1. Ba3FeTa2O9 in No. 164: DFT (r2SCAN) density 7.81 g/cc, E_hull (compound itself excluded from the hull) -3 meV per atom, crystal binding energy relative to isolated atoms 6.56 eV/atom